Computed values

crystal & space group & theory & vibrational free energy (50 K) [meV/atom] & vibrational free energy (100 K) [meV/atom] & vibrational free energy (200 K) [meV/atom] & vibrational free energy (298 K) [meV/atom] & vibrational free energy (600 K) [meV/atom] & vibrational free energy (1000 K) [meV/atom] \\
\hline
Cs2SnAs2O6 & #164 & r²SCAN & 56 & 52 & 37 & 14 & -95 & -296 \\
HfSe2 & R-3m & r2SCAN+rVV10 & 25 & 20 & -3 & -38 & -187 & -444 \\
K3GaO3 & #12 & r²SCAN & 45 & 42 & 26 & 1 & -117 & -330 \\
CuScOS & #166 & r²SCAN & 48 & 46 & 33 & 11 & -96 & -295 \\
CdMn7O12 & Im-3 & r2SCAN+U & 62 & 60 & 50 & 33 & -56 & -231 \\
Na4Al3Si3O12 & #218 & r²SCAN & 85 & 83 & 75 & 59 & -19 & -175 \\
SnS2O6F2 & #14 & r2SCAN+rVV10 & 86 & 83 & 70 & 49 & -45 & -222 \\
Cu4CrSe4 & I-42m & r²SCAN & 26 & 21 & -1 & -35 & -181 & -436 \\